Computed values

formula & symmetry & system & method & remark & net magnetic moment of the simulation cell (spin only) [Bohr magnetons] & largest local magnetic moment (spin contribution) [Bohr magnetons] \\
\hline
ordered In0.5Al0.5P0.5As0.5 & R3m & neutral P self-interstitial, biaxially strained by -1.5% in the (0001) plane (ordered-cell indices), supercell of 28 atoms & vdW-DF-cx & doubtful: the moment doesn't fit the electron count, so bands are partly filled on this k-mesh & 0.708 & 0.213 \\